Computed values

melt-quenched amorphous InGaZnO$_4$ (quench rate 270 K/ps), O atom (bonded to 1 In, 1 Ga and 1 Zn; 2.41 Å from the defect) at an O vacancy (charge +2; the missing O was bonded to 1 In, 1 Ga and 1 Zn; nearest metals In at 2.6 Å, Zn at 2.7 Å, Zn at 2.8 Å, Ga at 2.9 Å and In at 3.1 Å) by r²SCAN (remark: such values missed their lab check; a learned potential made the glass; includes a lasting rearrangement of the glass) => C_Q (e²qQ/h) of ¹⁷O 5.18 MHz, EFG asymmetry parameter η 0.50